Computed values

Task: estimate the r²SCAN+rVV10 result for monoclinic Br6FrI (C2/m).
Answer: distance to the next valence band 0.11 eV

Task: estimate the HSE06 hybrid DFT result for monoclinic Li3PuSc2Se6 (C2/m).
Answer: calculated least direct gap 2.14 eV

Task: estimate the r²SCAN+U result for monoclinic Ag4Ni3O10Sb2 (C2/m).
Answer: electron effective mass 0.44 electron masses

Q: What does r²SCAN+rVV10 give for Tl2BrCl (P4/mmm)?
A: The electrons per atom (filled shells, Tl 6s) is 1.9, the band centre from the valence band top (filled shells, Tl 6s) is -3.90 eV, the electrons per atom (filled shells, Tl 6p) is 0.8, the electrons per atom (filled shells, Br 4p) is 5.3, the band centre from the valence band top (filled shells, Br 4p) is -2.26 eV and the electrons per atom (filled shells, Cl 3p) is 5.5.